Simulation summary

Within r²SCAN+rVV10, the (001) facet of monoclinic TaNi₅ in #12 (nonmagnetic calculation) is found to have an electron work function of 4.67 eV. Within r2SCAN, the (311) facet of cubic MgAl₂S₄ in #227 is found to have a surface energy γ of 0.70 J/m2. cubic Ti₄Hg₂N in #227 was studied in PBEsol, where its K0 equals 156 GPa. InTa3O9 in C2/c was studied in derived from a search for surface states (r²SCAN), where its semilocal Eg(surface)/Eg(bulk) equals 73 %. monoclinic Zn₁₆Ta₇SbN₂₄ in #6 was studied in r²SCANh, where its computed fundamental gap including spin–orbit effects equals 3.11 eV, its D_calc equals 7.61 g/cm3 and its energy relative to the most stable decomposition products equals 11 meV/atom. Within HSE06, hexagonal CaCd₇O₈ in #187 is found to have an atomic volume of 15.4 Å^3/atom. NaNi2Al9 in P6/mmm was studied in r2SCAN, where its crystal elongation from the Wulff construction equals 1, its flatness of the crystal's equilibrium form equals 1.03, its fraction of the Wulff shape covered by the predominant {hkl} family equals 50 %, its mean surface energy of the equilibrium morphology equals 1.107 J/m2, its formation energy of a 5 nm nanoparticle equals -0.151 eV atom⁻¹ and its sphericity Ψ of the equilibrium particle shape equals 0.95. hexagonal ScRhIn in #189 was studied in r²SCAN+rVV10, where its K0 equals 123 GPa. orthorhombic Sr₄Zn₃Al in #25 was studied in r2SCAN, where its K0 equals 28 GPa. Within r²SCAN with independent particles and HSE06's gap, where absorption reaches 1 per μm, orthorhombic ThTaN₃ in #62 (gap: HSE06, wavelength: 589, thickness: 500) is found to have a photon energy at α = 1 × 10⁴ cm⁻¹ of 1.74 eV. orthorhombic AgZnInTe₃ in #20 was studied in r2SCAN, where its heat of formation equals -0.43 eV atom⁻¹. Within r2SCAN, zeta-Ti₄N₃ (nonmagnetic calculation) is found to have a heat of formation of -1.71 eV atom⁻¹. monoclinic Ho₃Co₂Ge₄ in #12 was studied in r2SCAN (remark: 4f moments left out), where its magnetic moment equals 0.00 Bohr magnetons per atom. monoclinic Cs₂Y₂Sb₂Se₉ in #12 was studied in r²SCAN+rVV10, where its heat of formation equals -1.20 eV atom⁻¹. Within r2SCAN, the Siᵢ defect in trigonal Mn₂Fe₇ in #164 is found to have an excess volume of the cell with one added Si atom over the pristine cell of 14.0 Å³ and a change in total cell magnetisation on addition of one silicon atom of -0.59 Bohr magnetons. Within the study of adsorption in HSE06+D4 (starting from r²SCAN+rVV10's structures), the (112) facet of tetragonal Cu₂BeSnTe₄ in #121 (remark: on one of two sides that nearly tie) is found to have an E_ads(O) from HSE06+D4 of 0.75 eV and an oxygen adsorption energy minus sulfur adsorption energy using HSE06 with the D4 dispersion correction of 0.616 eV. Within the study of a defect (r²SCAN, against HSE06's band edges, with one trapped carrier's self-interaction removed), interstitial Si in rutile TiO2 in P42/mnm is found to have an E_form (mid-gap Fermi level, growth conditions favoring the defect) of -3.76 eV. monoclinic Cu₂SiSe₃ in #9 was studied in DD-r²SCANH with spin-orbit coupling, where its bandgap difference (lowest direct − fundamental, DD-r2SCANH) equals 0.00 eV. Within r²SCAN+rVV10, rhombohedral Ca₂PI in #166 is found to have a heat of formation of -1.65 eV atom⁻¹. tetragonal Hg₂GeSe₄ in #82 was studied in HSE06+D3, where its magnetic moment equals 0.00 Bohr magnetons per atom. Within PET-MAD, by classical dynamics, orthorhombic NbIrGe in #62 (temperature: 1600) is found to have an average coefficient of linear thermal expansion between 300 K and 1600 K from MD simulations using a universal machine-learning potential of 11.1 ppm/°C. Within r²SCAN+rVV10, against HSE06's band edges, the Ag_Cd defect in orthorhombic Mg₂CdSeS₂ in #36 is found to have an acceptor charge transition level referenced to the VBM of 1.53 eV and a depth of the deepest CTL from the closest band edge of 1.53 eV. Within r²SCAN0, rhombohedral Mg₈Sc₁₅AlO₃₂ in #166 is found to have a heat of formation of -3.61 eV atom⁻¹. MgAgAs-type PrNiBi was studied in HSE06, where its D_calc equals 9.35 g/cm3 and its energy relative to the most stable decomposition products equals -8 meV/atom.